First-principles data

compound  system  functional  central Si atomic charge (IAO) [e]  IAO charge q(Si) of the leaving atom [e]
third intermediate in the aqueous cleavage of the Si-Si bond of SiH2-Si on an edge of a ten-atom cage cut from silicon and capped with H, as on a (100) face (a cluster model of silicon) by NH2O⁻  3 further explicit waters, etchant at 1 mol/L, associative path; at this point: with the bond broken and a new group on the center  ωB97M-V/SMD//B3LYP-D4  0.84  -0.41